Computed values

orthorhombic zirconium diarsenide (ZrAs₂) (No. 62), +2.25% [100]/[010] shear strain
functional: rSCAN
DOS within ~0.4 eV of E_F: 0.164 states/eV per atom

hexagonal C2 Si1 Ti3 (No. 194), (0001)-plane biaxial strain: +0.8%
functional: r²SCAN
DOS within ~0.4 eV of E_F: 0.295 states/eV per atom

CuZnO2 (P3m1)
functional: r²SCAN
DOS within ~0.4 eV of E_F: 0.684 states/eV per atom

trigonal As2 B3 N6 Sc1 (No. 156), under an applied pressure of 8 GPa
functional: DFT-LDA
DOS within ~0.4 eV of E_F: 0.256 states/eV per atom

Y2CuGa8 (P4/mmm)
functional: r2SCAN+SOC
DOS within ~0.4 eV of E_F: 0.349 states/eV per atom

trigonal Al1 Mn7 Sc4 (No. 164), [112̄0] axis strained uniaxially by -1%
functional: SCAN
DOS within ~0.4 eV of E_F: 1.024 states/eV per atom

Ti3Mo3Co7 (R3m), +1.5% biaxial strain in the (11-20) plane, other dimensions held
functional: GGA-PBE
DOS within ~0.4 eV of E_F: 1.248 states/eV per atom

orthorhombic O8 Ta1 W2 (No. 65)
functional: PW91
DOS within ~0.4 eV of E_F: 0.140 states/eV per atom

filled skutterudite LaRu₄P₁₂, (111)-plane biaxial strain: -1.6%
functional: r²SCAN
DOS within ~0.4 eV of E_F: 0.193 states/eV per atom
ΔE vs. the undeformed cell: 9.374 meV per atom
average of the two in-plane principal stresses (tension taken as positive): -6.152 GPa

monoclinic trivanadium tetrasulfide (V₃S₄) (No. 12), spin-unpolarized
functional: GGA-PBE
DOS within ~0.4 eV of E_F: 0.847 states/eV per atom
energy relative to the ferromagnetically initialized configuration: 79.77 meV per V atom

orthorhombic Ge3 Mo2 Si5 Ti2 (No. 38)
functional: optB88-vdW
DOS within ~0.4 eV of E_F: 0.479 states/eV per atom

Mo3Si5C8 (P3m1), -0.75% biaxial strain in the (0001) plane
functional: DFT-LDA
DOS within ~0.4 eV of E_F: 0.391 states/eV per atom
ΔE vs. the undeformed cell: 2.428 meV per atom
average of the two in-plane principal stresses (tension taken as positive): -3.633 GPa